## CaNaSb [F-43m]
r2SCAN results
relative energy of the ZrBeSi-type structure: 11 meV/atom

## AgScSn [F-43m]
r2SCAN results
relative energy of the ZrBeSi-type structure: 46 meV/atom

## AuTlZr [P4/nmm]
r2SCAN results
relative energy of the ZrBeSi-type structure: -29 meV/atom